Calculations on Pb substituting for In in Ti5In2N3 (R-3m) (1 in 8) with r2SCAN+rVV10+SOC yield a density of states within about 0.4 eV of the Fermi level of 0.519 states/eV per atom.

With DFT-HSE06, we obtain for a TlSbO4(100) slab (Cmmm) (10.3-Å-thick slab) a calculated band gap of 0.00 eV.

Calculations on a CaCu3(11-20) slab (R-3m) (8.2-Å-thick slab) with DFT-PBEsol yield a surface energy of 1.22 J/m².

With BEEF-vdW, we obtain for an Os substitutional on Ru in CaNi2RuO6 (R3) (1 out of 4) (remark: doubtful) a density of states within about 0.4 eV of the Fermi level of 0.647 states/eV per atom, a spin polarisation near the Fermi level of -3.80 %, a net spin moment of the cell of 5.005 μB and a largest spin moment on one atom of 1.122 μB.

With B3LYP, we obtain for Cs2NaAsBr6 (Fm-3m) a calculated widest gap near the Fermi level of 3.616 eV and a calculated gap between filled and empty levels of 3.616 eV.

With SCAN+rVV10, we obtain for a neutral Na-on-Tl antisite defect in Na2LiTlCl6 (R3) (40-atom supercell, elemental reference states) (remark: doubtful: it includes the strain energy of another functional's geometry) a formation energy of 1.07 eV.

With DFT-PBEsol, we obtain for thortveitite-type cadmium pyrovanadate a mean distance from Cd to its 6 nearest neighbours of 2.296 Å.

Calculations on ZnInAsTe (R3m) with PET-OMat-S (machine-learned potential) yield an elastic constant C44 of 19.67 GPa, a Poisson's ratio (Hill average) of 0.276, a longitudinal speed of sound in a polycrystal of 3.746 km/s, a transverse speed of sound in a polycrystal of 2.082 km/s and an elastic Debye temperature of 223.0 K.

Calculations on a (001)-oriented film of trinickel phosphide (thickness of about 10 Å, with substitution of the outermost Ni by Co) with HISS (remark: doubtful) yield a work function of 3.51 eV.

Calculations on Al substituting for Cr (site 1 of 2) in Cr4BiSe8 (R-3m) (1 in 8) with sX-LDA yield a net spin moment of the cell of 19.03 μB and a largest spin moment on one atom of 3.665 μB.

With TM, we obtain for OsIn3 (P42/mnm) (remark: doubtful: it includes the strain energy of another functional's geometry) a formation energy of 0.04 eV per atom.

Calculations on a neutral missing Pd atom (site 1 of 5) in ZrTiPd14 (P4/mmm) (32-atom supercell, elemental reference states) with DFT-PBEsol yield a formation energy of 1.55 eV.